Simulation summary

At the r²SCAN level, ordered Mg0.5Cd0.5TiO3 [R3] shows a theoretical least direct gap of 3.79 eV.
At the r²SCAN level, NiAuIn [Imma] shows a volume of 18 Å³ per atom.